DFT results

RuGe in Pnma, #62 by r²SCAN → magnitude of C$_Q$(Ge) 45.0 MHz, highest NQR transition frequency for Ge 7.17 MHz
InZnFe$_6$N$_2$ in R-3m, #166 by r²SCAN → magnitude of C$_Q$(In) 26.8 MHz, highest NQR transition frequency for In 4.47 MHz, EFG tensor eigenvalue V$_{zz}$ for N 0.94 ×10²¹ V/m², EFG asymmetry parameter η at the N site 0.00, magnitude of C$_Q$(N) 0.462 MHz, highest NQR transition frequency for N 0.347 MHz
PtCu$_2$CsCl$_8$ in R-3, #148 by r²SCAN+U+rVV10 → magnitude of C$_Q$(Cu) 47.2 MHz, highest NQR transition frequency for Cu 23.6 MHz
ZrPdCu in I4mm by r²SCAN → magnitude of C$_Q$(Pd) 67.6 MHz, highest NQR transition frequency for Pd 20.3 MHz, EFG tensor eigenvalue V$_{zz}$ for Cu -1.28 ×10²¹ V/m², EFG asymmetry parameter η at the Cu site 0.00, magnitude of C$_Q$(Cu) 6.79 MHz, highest NQR transition frequency for Cu 3.40 MHz